- ZrVSe₄ (Pc): DFT-PBEsol lattice parameter a 6.242 Å, b lattice parameter 6.325 Å, cell length c 6.546 Å, crystallographic density Dx 5.967 g cm⁻³, average nearest-neighbour interatomic distance 2.523 Å, interaxial angle β in the conventional cell 99.41 degrees
- PdNi3GeSi (Pmma), at 4.5 GPa: PET-OMat-S (machine-learned potential) mean atomic volume 12 A^3/atom
- Co₂Si (P-62m): DFT-PBEsol crystallographic density Dx 7.428 g cm⁻³, average nearest-neighbour interatomic distance 2.245 Å, lattice parameter a 5.747 Å, cell length c 3.423 Å, average first-shell bond length around the Co site 2.456 Å; vs experimental value: Co2Si (Pnma): density = 7.46 g/cm³ (X-ray)
- Co4GeSi3 (R3), +3.6% shear strain between [0001] and [11-20]: DFT-PBEsol strain-induced change in total energy 5.012 meV/atom, shear component of the stress tensor 4.074 GPa